Simulation summary

Formula, Space group, Case, Theory, Remark, Result
B1 TiC, -, Ir_Ti defect, RPBE, not checked against measurements, relaxation volume -0.6 Å³; slope of the formation energy with tensile biaxial strain in the (001) plane 13 meV/%; slope of the formation energy with tensile strain under uniaxial stress along [100] 5 meV/%
InGaZnO₄, P2/m, "N_O–V_In pair, ordered cation arrangement, most stable geometry at each charge q", DD-r2SCAN, not checked against measurements, "relaxation volume (charge +1, Fermi level at the valence band top) 5.6 Å³; relaxation volume (charge +1, Fermi level at the conduction band bottom) 9.3 Å³"
TiN, Fm-3m, "Ar trapped at a vacancy of N, Ar next to 6 Ti and 12 N", r2SCAN, "rough, from a coarse k-mesh", relaxation volume 14.9 Å³
wurtzite AlN, -, "Y_Al–V_Al pair, lowest formation energy configuration for each q", HSE06, not checked against measurements, "relaxation volume (charge -2, Fermi level at the valence band top) 13.8 Å³; relaxation volume (charge -2, Fermi level at the conduction band bottom) -0.2 Å³; slope of the formation energy with tensile biaxial strain in the (001) plane (charge -2, Fermi level at the valence band top) -606 meV/%; slope of the formation energy with tensile strain under uniaxial stress along [100] (charge -2, Fermi level at the valence band top, minimum over orientations) -219 meV/%; slope of the formation energy with tensile strain under uniaxial stress along [100] (charge -2, Fermi level at the valence band top, maximum over orientations) -213 meV/%"
α-quartz SiO2, P3221, "Pt on Si's site, in its lowest form at each charge", HSE06, the spin is unsure; not checked against measurements, "relaxation volume (charge +1, Fermi level at the valence band top) -2.7 Å³; relaxation volume (charge +1, Fermi level at the conduction band bottom) 14.2 Å³"
monoclinic ZrO2, P21/c, "interstitial H next to interstitial H, in its lowest form at each charge", DD-r2SCAN, the pair may not be bound; not checked against measurements, "relaxation volume (charge +2, Fermi level at the valence band top) -1.2 Å³; relaxation volume (charge +2, Fermi level at the conduction band bottom) -0.6 Å³; slope of the formation energy with tensile biaxial strain in the (001) plane (charge +2, Fermi level at the valence band top) -69 meV/%; slope of the formation energy with tensile strain under uniaxial stress along [100] (charge +2, Fermi level at the valence band top) 68 meV/%"
face-centered cubic Au, -, Ir_Au defect, r2SCAN, the same calculation in PBEsol missed its lab check, relaxation volume -3.6 Å³; slope of the formation energy with tensile biaxial strain in the (111) plane 19 meV/%; slope of the formation energy with tensile strain under uniaxial stress along [100] 2 meV/%
zinc-blende GaAs, F4̄3m, "Fᵢ defect, minimum-energy geometry along the jump path", PBEsol, the same calculation in r2SCAN missed its lab check, "relaxation volume (charge -1, Fermi level at the valence band top) 4.9 Å³; relaxation volume (charge -1, Fermi level at the conduction band bottom) -12.2 Å³"
α-Ti, -, Ni_Ti defect, PBEsol, this method missed its lab check, relaxation volume -8.1 Å³; slope of the formation energy with tensile biaxial strain in the (001) plane 58 meV/%; slope of the formation energy with tensile strain under uniaxial stress along [100] 17 meV/%
OsAl, Pm-3m, off-center N on Al's site, r2SCAN, -, relaxation volume (216-site supercell) -1.4 Å³; distance from the defect atom to the nearest Al atom 1.94 Å; displacement of the N defect atom from the center of its site 1.37 Å; Bader charge of the N defect atom -1.35 e
polar orthorhombic HfO₂, Pca2₁, "F_O–Hᵢ pair, lowest formation energy configuration for each q", HSE06, the pair may not be bound; not checked against measurements, "relaxation volume (charge +2, Fermi level at the valence band top) 3.2 Å³; relaxation volume (charge +2, Fermi level at the conduction band bottom) 6.0 Å³; slope of the formation energy with tensile biaxial strain in the (001) plane (charge +2, Fermi level at the valence band top) -54 meV/%; slope of the formation energy with tensile strain under uniaxial stress along [100] (charge +2, Fermi level at the valence band top) -60 meV/%"
fcc Cu, -, "W_Cu–V_Cu pair, minimum-energy geometry along the jump path", r2SCAN, a rival form or path lies close; the same calculation in PBEsol missed its lab check, relaxation volume 1.6 Å³
cubic Sc2O3, Ia-3, "Cl on O's site next to a vacancy of O, in the lowest form on its migration path", HSE06, a rival form or path lies close; not checked against measurements, "relaxation volume (charge +3, Fermi level at the valence band top) 13.5 Å³; relaxation volume (charge +3, Fermi level at the conduction band bottom) 17.4 Å³"
Cu2Al3, P-3m1, "Al vacancy, site of multiplicity 2 and symmetry 3m.", r2SCAN, -, relaxation volume (135-site supercell) -4.7 Å³
MgO, Fm3̄m, "Hᵢ defect, minimum-energy geometry along the jump path", HSE06, a rival form or path lies close; not checked against measurements, "relaxation volume (charge +1, Fermi level at the valence band top) 4.8 Å³; relaxation volume (charge +1, Fermi level at the conduction band bottom) 15.1 Å³"
rutile SnO2, P42/mnm, "Si on Sn's site, in its lowest form at each charge", HSEsol, not checked against measurements, "relaxation volume (charge +1, Fermi level at the valence band top) -11.8 Å³; relaxation volume (charge +1, Fermi level at the conduction band bottom) -3.2 Å³"